DFT results

Sb4SnGe7 in P2 by PET-OMAD-S (machine-learned potential) (remark: doubtful: the cell and its end members may not have kept one structure) => energy of mixing from SbSn2 and SbGe2 in the P2 structure 4.854 meV/atom
ordered SbSn₀.₇₅Ge₁.₂₅ in P2 by PET-OMAD-S (machine-learned potential) (remark: doubtful: the cell and its end members may not have kept one structure) => energy of mixing from SbSn2 and SbGe2 in the P2 structure 15.33 meV/atom